Computed values

ZnSnSb2 (space group I-42d) / HSE / calculated band gap 0.5 eV [measured: band gap = 0.4 eV (chalcopyrite)]
monoclinic Ag2HgPbS2Te2 (space group C2), uniaxially strained by -2% along [010] / HSE (remark: doubtful) / calculated band gap 0.3 eV
Sc4ZrFe5 (space group P4/mmm) / HSEsol / calculated band gap 0.0 eV
LaMnGe (space group P4/nmm) / HSE / calculated band gap 0.0 eV
trigonal CsK2F3 (space group P-3m1) / SCAN / calculated band gap 6.4 eV
P4S9 (space group P21/c), +2% uniaxial strain along [100] / BEEF-vdW / calculated band gap 2.6 eV
La4InSbSe2 (space group P2/m) / HSE / calculated band gap 0.0 eV
tetragonal Sn2CoN2 (space group I4/mmm) / r²SCAN / calculated band gap 0.0 eV